Computed values

Calculations on W substituting for Al at the Σ9 (221)[1-10] symmetric tilt grain boundary in CsCl-type NiAl (most compressed Al substitutional site, solute coverage 1/0.74 nm⁻²) with r2SCAN (remark: not checked against measurements) yield a segregation energy from a substitutional site in bulk NiAl (negative if bound) of -0.55 eV.